Computed values

tetragonal P42/nmc HfO2 with Bi substituting 12.5% of the cation sites and charge-compensating vacancies on 3.12% of the O sites, zero pressure, one Hf28Bi4O62 SQS; r²SCAN+rVV10 (remark: the tetragonal cell is distorted, and is tetragonal only on average); average Born effective charge of Bi: 4.58 e; average Born effective charge of Hf: 5.28 e; average Born effective charge of O: -2.68 e